Simulation summary

Calculations on Ru2O5 [Pnma] with r²SCAN yield a net spin moment of 0.0 μB per atom. With r2SCAN+rVV10, we obtain for GaSi2Sb [Pm, #6] a net spin moment of 0.0 μB per atom. Calculations on FrRb3O [Pm-3m] with r²SCAN yield a net spin moment of 0.0 μB per atom. Calculations on FeGa [Pnma] with r²SCAN (remark: the magnetic order is undecided) yield a net spin moment of 1.2 μB per atom. Calculations on calcium yttrium telluride (CaYTe2) [P63/mmc, #194] with r2SCAN+rVV10 (remark: the magnetic order is undecided) yield a net spin moment of 0.0 μB per atom. With r²SCAN, we obtain for zinc titanium molybdenum nitride (Zn2TiMoN4) [P63/mmc, #194] a net spin moment of 0.0 μB per atom. Calculations on hafnium titanium sulfide (HfTi2S6) [P-31m, #162] with rev-vdW-DF2 yield a net spin moment of 0.0 μB per atom. With r2SCAN+rVV10, we obtain for hafnium nickel arsenide (HfNiAs2) [P-3m1, #164] a net spin moment of 0.0 μB per atom. Calculations on rhenium ruthenium zinc phosphide (Re2RuZn2P3) [P21/m, #11] with r2SCAN+rVV10 yield a net spin moment of 0.0 μB per atom. With r2SCAN+rVV10, we obtain for IrSbTe4 [P-1, #2] a net spin moment of 0.0 μB per atom. With r²SCAN, we obtain for intermetallic Mo2CoNiPt3 [I4mm, #107] (remark: the magnetic order is undecided) a net spin moment of 0.5 μB per atom. With r²SCAN, we obtain for tungsten boride (W4B) [Pmmm, #47] a net spin moment of 0.0 μB per atom. Calculations on Li8Mn3Ge4O15 [Cm] with HSE (remark: the magnetic order is undecided) yield a net spin moment of 0.2 μB per atom. With r²SCAN, we obtain for magnesium vanadium oxide (Mg5VO6) [C2/m, #12] a net spin moment of 0.0 μB per atom. With r²SCAN, we obtain for strontium nickel hydride (SrNi2H6) [P6/mmm, #191] a net spin moment of 0.0 μB per atom. With r2SCAN+U, we obtain for lanthanum tungsten molybdenum oxide (La4W3MoO14) [C2/m, #12] a net spin moment of 0.4 μB per atom.